Computed values

Q: What does DFT (r2SCAN) give for orthorhombic aluminium tetraoxycarbide (Al<sub>4</sub>CO<sub>4</sub>) in Cmc2<sub>1</sub>?
A: The single-axis r.m.s. amplitude of vibration of C at 0 K is 5.0 pm, the single-axis r.m.s. amplitude of vibration of C at 300 K is 6.5 pm, the single-axis r.m.s. amplitude of vibration of O at 0 K is 5.3 pm, the single-axis r.m.s. amplitude of vibration of O at 300 K is 7.5 pm, the single-axis r.m.s. amplitude of vibration of Al at 0 K is 4.3 pm and the single-axis r.m.s. amplitude of vibration of Al at 300 K is 6.3 pm.

Q: What does DFT (r2SCAN) give for tetragonal In<sub>2</sub>TeSe<sub>4</sub> in I4/m?
A: The single-axis r.m.s. amplitude of vibration of Se at 0 K is 4.6 pm, the single-axis r.m.s. amplitude of vibration of Se at 300 K is 11.9 pm, the single-axis r.m.s. amplitude of vibration of In at 0 K is 4.4 pm, the single-axis r.m.s. amplitude of vibration of In at 300 K is 12.8 pm, the single-axis r.m.s. amplitude of vibration of Te at 0 K is 4.2 pm and the single-axis r.m.s. amplitude of vibration of Te at 300 K is 11.9 pm.

Task: estimate the DFT (r2SCAN) result for corundum-type indium sulphide.
Answer: single-axis r.m.s. amplitude of vibration of S at 0 K 5.1 pm, single-axis r.m.s. amplitude of vibration of S at 300 K 9.4 pm, single-axis r.m.s. amplitude of vibration of In at 0 K 4.1 pm and single-axis r.m.s. amplitude of vibration of In at 300 K 10.1 pm

Q: What does DFT (r2SCAN) give for orthorhombic HgP<sub>2</sub> in Pna2<sub>1</sub>?
A: The single-axis r.m.s. amplitude of vibration of P at 0 K is 4.9 pm, the single-axis r.m.s. amplitude of vibration of P at 300 K is 9.2 pm, the single-axis r.m.s. amplitude of vibration of Hg at 0 K is 4.1 pm and the single-axis r.m.s. amplitude of vibration of Hg at 300 K is 13.0 pm.

Task: estimate the DFT (r2SCAN) result for monoclinic Ti<sub>2</sub>ZrPb<sub>3</sub>O<sub>9</sub> in Cm.
Answer: single-axis r.m.s. amplitude of vibration of Pb at 0 K 3.8 pm and single-axis r.m.s. amplitude of vibration of Pb at 300 K 11.2 pm

Task: estimate the DFT (r2SCAN) result for YAl7N8 in Cm.
Answer: single-axis r.m.s. amplitude of vibration of N at 0 K 4.9 pm, single-axis r.m.s. amplitude of vibration of N at 300 K 6.3 pm, single-axis r.m.s. amplitude of vibration of Al at 0 K 4.3 pm, single-axis r.m.s. amplitude of vibration of Al at 300 K 5.9 pm, single-axis r.m.s. amplitude of vibration of Y at 0 K 3.4 pm and single-axis r.m.s. amplitude of vibration of Y at 300 K 6.3 pm

Task: estimate the DFT (r2SCAN) result for monoclinic Cu<sub>2</sub>SiS<sub>3</sub>.
Answer: single-axis r.m.s. amplitude of vibration of Si at 0 K 4.8 pm, single-axis r.m.s. amplitude of vibration of Si at 300 K 8.2 pm, single-axis r.m.s. amplitude of vibration of S at 0 K 4.9 pm, single-axis r.m.s. amplitude of vibration of S at 300 K 8.8 pm, single-axis r.m.s. amplitude of vibration of Cu at 0 K 5.3 pm and single-axis r.m.s. amplitude of vibration of Cu at 300 K 12.1 pm

Q: What does DFT (r2SCAN) give for orthorhombic Mg<sub>2</sub>OS in Pmmn?
A: The single-axis r.m.s. amplitude of vibration of O at 0 K is 5.2 pm, the single-axis r.m.s. amplitude of vibration of O at 300 K is 7.1 pm, the single-axis r.m.s. amplitude of vibration of Mg at 0 K is 5.5 pm, the single-axis r.m.s. amplitude of vibration of Mg at 300 K is 8.7 pm, the single-axis r.m.s. amplitude of vibration of S at 0 K is 5.0 pm and the single-axis r.m.s. amplitude of vibration of S at 300 K is 7.9 pm.

Q: What does DFT (r2SCAN) give for tetragonal CdCuAgSiTe<sub>4</sub> in I-4?
A: The single-axis r.m.s. amplitude of vibration of Si at 0 K is 5.1 pm, the single-axis r.m.s. amplitude of vibration of Si at 300 K is 10.6 pm, the single-axis r.m.s. amplitude of vibration of Cu at 0 K is 5.3 pm, the single-axis r.m.s. amplitude of vibration of Cu at 300 K is 14.3 pm, the single-axis r.m.s. amplitude of vibration of Ag at 0 K is 5.2 pm and the single-axis r.m.s. amplitude of vibration of Ag at 300 K is 16.5 pm.

Q: What does DFT (r2SCAN) give for scheelite-type barium tungsten oxide in I4<sub>1</sub>/a?
A: The single-axis r.m.s. amplitude of vibration of O at 0 K is 6.5 pm, the single-axis r.m.s. amplitude of vibration of O at 300 K is 12.0 pm, the single-axis r.m.s. amplitude of vibration of Ba at 0 K is 3.7 pm, the single-axis r.m.s. amplitude of vibration of Ba at 300 K is 9.4 pm, the single-axis r.m.s. amplitude of vibration of W at 0 K is 3.3 pm and the single-axis r.m.s. amplitude of vibration of W at 300 K is 8.9 pm.

Task: estimate the DFT (r2SCAN) result for cubic ordered In<sub>0.75</sub>Al<sub>0.25</sub>Sb in P-43m.
Answer: single-axis r.m.s. amplitude of vibration of Al at 0 K 5.6 pm, single-axis r.m.s. amplitude of vibration of Al at 300 K 11.4 pm, single-axis r.m.s. amplitude of vibration of In at 0 K 4.3 pm, single-axis r.m.s. amplitude of vibration of In at 300 K 12.0 pm, single-axis r.m.s. amplitude of vibration of Sb at 0 K 4.0 pm and single-axis r.m.s. amplitude of vibration of Sb at 300 K 11.0 pm

Q: What does DFT (r2SCAN) give for monoclinic SnZnSbP in Cc?
A: The single-axis r.m.s. amplitude of vibration of Sb at 0 K is 3.9 pm and the single-axis r.m.s. amplitude of vibration of Sb at 300 K is 9.9 pm.

Q: What does DFT (r2SCAN) give for trigonal ordered Ge<sub>0.75</sub>Si<sub>0.25</sub>O<sub>2</sub> in P3<sub>2</sub>21?
A: The single-axis r.m.s. amplitude of vibration of O at 0 K is 6.2 pm, the single-axis r.m.s. amplitude of vibration of O at 300 K is 12.0 pm, the single-axis r.m.s. amplitude of vibration of Si at 0 K is 4.4 pm, the single-axis r.m.s. amplitude of vibration of Si at 300 K is 9.3 pm, the single-axis r.m.s. amplitude of vibration of Ge at 0 K is 3.9 pm and the single-axis r.m.s. amplitude of vibration of Ge at 300 K is 9.4 pm.

Task: estimate the DFT (r2SCAN) result for 2H-MoSe2 in P63/mmc.
Answer: single-axis r.m.s. amplitude of vibration of Se at 0 K 3.7 pm, single-axis r.m.s. amplitude of vibration of Se at 300 K 7.5 pm, single-axis r.m.s. amplitude of vibration of Mo at 0 K 3.2 pm and single-axis r.m.s. amplitude of vibration of Mo at 300 K 6.7 pm

Q: What does DFT (r2SCAN) give for cubic barium indium tantalate (Ba<sub>2</sub>InTaO<sub>6</sub>) in Fm-3m?
A: The single-axis r.m.s. amplitude of vibration of Ta at 0 K is 2.6 pm and the single-axis r.m.s. amplitude of vibration of Ta at 300 K is 5.1 pm.

Task: estimate the DFT (r2SCAN) result for AgInP2Se6 in P-31c.
Answer: single-axis r.m.s. amplitude of vibration of P at 0 K 4.7 pm, single-axis r.m.s. amplitude of vibration of P at 300 K 10.6 pm, single-axis r.m.s. amplitude of vibration of Se at 0 K 4.7 pm, single-axis r.m.s. amplitude of vibration of Se at 300 K 12.6 pm, single-axis r.m.s. amplitude of vibration of Ag at 0 K 6.0 pm and single-axis r.m.s. amplitude of vibration of Ag at 300 K 20.6 pm

Task: estimate the DFT (r2SCAN) result for tetragonal GaInCu<sub>2</sub>S<sub>4</sub> in I-4.
Answer: single-axis r.m.s. amplitude of vibration of S at 0 K 5.0 pm, single-axis r.m.s. amplitude of vibration of S at 300 K 9.2 pm, single-axis r.m.s. amplitude of vibration of Cu at 0 K 5.4 pm, single-axis r.m.s. amplitude of vibration of Cu at 300 K 12.5 pm, single-axis r.m.s. amplitude of vibration of Ga at 0 K 4.3 pm and single-axis r.m.s. amplitude of vibration of Ga at 300 K 9.2 pm

Task: estimate the DFT (r2SCAN) result for Zn8TeSe7 in F-43m.
Answer: single-axis r.m.s. amplitude of vibration of Zn at 0 K 4.9 pm, single-axis r.m.s. amplitude of vibration of Zn at 300 K 11.2 pm, single-axis r.m.s. amplitude of vibration of Se at 0 K 4.2 pm, single-axis r.m.s. amplitude of vibration of Se at 300 K 9.5 pm, single-axis r.m.s. amplitude of vibration of Te at 0 K 3.8 pm and single-axis r.m.s. amplitude of vibration of Te at 300 K 9.6 pm

Q: What does DFT (r2SCAN) give for Mg3CdSe4 in P-43m?
A: The single-axis r.m.s. amplitude of vibration of Mg at 0 K is 6.1 pm, the single-axis r.m.s. amplitude of vibration of Mg at 300 K is 12.3 pm, the single-axis r.m.s. amplitude of vibration of Se at 0 K is 4.6 pm, the single-axis r.m.s. amplitude of vibration of Se at 300 K is 11.4 pm, the single-axis r.m.s. amplitude of vibration of Cd at 0 K is 4.6 pm and the single-axis r.m.s. amplitude of vibration of Cd at 300 K is 13.1 pm.

Task: estimate the DFT (r2SCAN) result for monoclinic Pt<sub>2</sub>CuS<sub>4</sub> in P2/m.
Answer: single-axis r.m.s. amplitude of vibration of S at 0 K 4.5 pm, single-axis r.m.s. amplitude of vibration of S at 300 K 7.4 pm, single-axis r.m.s. amplitude of vibration of Cu at 0 K 5.0 pm, single-axis r.m.s. amplitude of vibration of Cu at 300 K 10.9 pm, single-axis r.m.s. amplitude of vibration of Pt at 0 K 2.8 pm and single-axis r.m.s. amplitude of vibration of Pt at 300 K 6.4 pm

Task: estimate the DFT (r2SCAN) result for tetragonal Sn<sub>2</sub>CdMgAs<sub>4</sub> in I-4.
Answer: single-axis r.m.s. amplitude of vibration of Sn at 0 K 3.9 pm and single-axis r.m.s. amplitude of vibration of Sn at 300 K 10.4 pm

Q: What does DFT (r2SCAN) give for wurtzite-stannite HgCu<sub>2</sub>SiS<sub>4</sub>?
A: The single-axis r.m.s. amplitude of vibration of Si at 0 K is 4.8 pm, the single-axis r.m.s. amplitude of vibration of Si at 300 K is 8.5 pm, the single-axis r.m.s. amplitude of vibration of S at 0 K is 5.0 pm, the single-axis r.m.s. amplitude of vibration of S at 300 K is 9.6 pm, the single-axis r.m.s. amplitude of vibration of Cu at 0 K is 5.4 pm and the single-axis r.m.s. amplitude of vibration of Cu at 300 K is 12.6 pm.

Task: estimate the DFT (r2SCAN) result for chalcopyrite silver indium disulfide.
Answer: single-axis r.m.s. amplitude of vibration of S at 0 K 5.5 pm, single-axis r.m.s. amplitude of vibration of S at 300 K 13.0 pm, single-axis r.m.s. amplitude of vibration of Ag at 0 K 5.8 pm, single-axis r.m.s. amplitude of vibration of Ag at 300 K 19.3 pm, single-axis r.m.s. amplitude of vibration of In at 0 K 4.3 pm and single-axis r.m.s. amplitude of vibration of In at 300 K 12.3 pm

Q: What does DFT (r2SCAN) give for chalcopyrite MgSnAs2 in I-42d?
A: The single-axis r.m.s. amplitude of vibration of Mg at 0 K is 6.1 pm, the single-axis r.m.s. amplitude of vibration of Mg at 300 K is 12.0 pm, the single-axis r.m.s. amplitude of vibration of As at 0 K is 4.4 pm, the single-axis r.m.s. amplitude of vibration of As at 300 K is 10.5 pm, the single-axis r.m.s. amplitude of vibration of Sn at 0 K is 3.9 pm and the single-axis r.m.s. amplitude of vibration of Sn at 300 K is 10.2 pm.

Task: estimate the DFT (r2SCAN) result for kesterite ZnAg<sub>2</sub>SiSe<sub>4</sub>.
Answer: single-axis r.m.s. amplitude of vibration of Ag at 0 K 5.6 pm and single-axis r.m.s. amplitude of vibration of Ag at 300 K 18.7 pm

Task: estimate the DFT (r2SCAN) result for Ga2SbAs in I-42d.
Answer: single-axis r.m.s. amplitude of vibration of Ga at 0 K 4.4 pm, single-axis r.m.s. amplitude of vibration of Ga at 300 K 9.8 pm, single-axis r.m.s. amplitude of vibration of As at 0 K 4.1 pm, single-axis r.m.s. amplitude of vibration of As at 300 K 8.9 pm, single-axis r.m.s. amplitude of vibration of Sb at 0 K 3.7 pm and single-axis r.m.s. amplitude of vibration of Sb at 300 K 9.1 pm

Q: What does DFT (r2SCAN) give for Sn3GeTe4 in R3m?
A: The single-axis r.m.s. amplitude of vibration of Ge at 0 K is 5.2 pm, the single-axis r.m.s. amplitude of vibration of Ge at 300 K is 14.0 pm, the single-axis r.m.s. amplitude of vibration of Sn at 0 K is 4.6 pm, the single-axis r.m.s. amplitude of vibration of Sn at 300 K is 12.7 pm, the single-axis r.m.s. amplitude of vibration of Te at 0 K is 4.2 pm and the single-axis r.m.s. amplitude of vibration of Te at 300 K is 11.6 pm.

Q: What does DFT (r2SCAN) give for tetragonal Zn<sub>2</sub>GeSiP<sub>4</sub> in I-4?
A: The single-axis r.m.s. amplitude of vibration of Ge at 0 K is 3.9 pm and the single-axis r.m.s. amplitude of vibration of Ge at 300 K is 7.6 pm.

Q: What does DFT (r2SCAN) give for wolframite-type gallium orthotantalate?
A: The single-axis r.m.s. amplitude of vibration of O at 0 K is 5.1 pm, the single-axis r.m.s. amplitude of vibration of O at 300 K is 6.9 pm, the single-axis r.m.s. amplitude of vibration of Ga at 0 K is 3.5 pm, the single-axis r.m.s. amplitude of vibration of Ga at 300 K is 6.2 pm, the single-axis r.m.s. amplitude of vibration of Ta at 0 K is 2.7 pm and the single-axis r.m.s. amplitude of vibration of Ta at 300 K is 5.6 pm.

Q: What does DFT (r2SCAN) give for cubic ordered GaSb<sub>0.125</sub>As<sub>0.875</sub> in F-43m?
A: The single-axis r.m.s. amplitude of vibration of Ga at 0 K is 4.3 pm, the single-axis r.m.s. amplitude of vibration of Ga at 300 K is 9.3 pm, the single-axis r.m.s. amplitude of vibration of As at 0 K is 4.0 pm, the single-axis r.m.s. amplitude of vibration of As at 300 K is 8.5 pm, the single-axis r.m.s. amplitude of vibration of Sb at 0 K is 3.7 pm and the single-axis r.m.s. amplitude of vibration of Sb at 300 K is 8.8 pm.

Task: estimate the DFT (r2SCAN) result for monoclinic CdAg<sub>2</sub>SiTeS<sub>3</sub> in Cm.
Answer: single-axis r.m.s. amplitude of vibration of Si at 0 K 5.0 pm, single-axis r.m.s. amplitude of vibration of Si at 300 K 10.4 pm, single-axis r.m.s. amplitude of vibration of S at 0 K 5.5 pm, single-axis r.m.s. amplitude of vibration of S at 300 K 12.6 pm, single-axis r.m.s. amplitude of vibration of Ag at 0 K 5.7 pm and single-axis r.m.s. amplitude of vibration of Ag at 300 K 18.8 pm

Task: estimate the DFT (r2SCAN) result for tetragonal CdPrSbO in P4/nmm.
Answer: single-axis r.m.s. amplitude of vibration of Pr at 0 K 3.5 pm and single-axis r.m.s. amplitude of vibration of Pr at 300 K 8.7 pm